## monoclinic Ge1 Mn1 S3 in P2$_{1}$/c
r2SCAN+rVV10 results
band centre from the valence band top (filled shells, S 3p): -3.12 eV

## tetragonal Cd2 In1 Na1 Te4 in I$\bar{4}$2m
r2SCAN+rVV10 results
band centre from the valence band top (filled shells, Te 5s): -10.45 eV
electrons per atom (filled shells, Te 5p): 4.9
band centre from the valence band top (filled shells, Te 5p): -1.66 eV